First-principles data

| Formula | Space group | System | Theory | Remark | Result |
|---|---|---|---|---|---|
| HfTeO4 | Cmmm, orthorhombic | - | PBEsol | without LO-TO splitting | ω_max(Γ) 701 1/cm |
| Zn2GaAl3O8 | Cm, monoclinic | - | PBEsol | doubtful | m_h* (harmonic average over directions) 1.494 m₀ |
| Li2BaSrBr6 | P4/mmm, tetragonal | - | PET-MAD-S 1.6 (machine-learned potential) | without LO-TO splitting | ω_max(Γ) 341 1/cm |
| wurtzite ZnS | - | hexagonal wurtzite as starting point | PET-OMat-S+D3(BJ) (machine-learned potential) | - | energy relative to the P63mc (form 1) phase 2.19 meV atom⁻¹ |